According to RPBE ΔSCF on r2SCAN+rVV10 geometries, a surface Ir atom (bonded to O and 9 Ir, and to N of the adsorbate; 1.1 Å below the adsorbate-free surface's top heavy atom; one of 2 alike) beside adsorbed atomic N on Ir(111) with one fcc-bound O atom per four top-layer Ir atoms (2×2 periodicity) (coverage 0.98 per nm²) has an Ir 4f7/2 BE (vs. EF, one-point calibration to experiment) of 60.98 eV and an Ir 4f7/2 CLS relative to the substrate component of 0.17 eV.